| formula | functional | remark | ΔE_ads from the free atom (negative = exothermic) [eV] |
|---|---|---|---|
| a single C adatom on monolayer 1T-HfS2 | PBEsol | not checked against measurements; the adatom is metastable, as it's lower once it enters or rearranges the surface | -4.238 |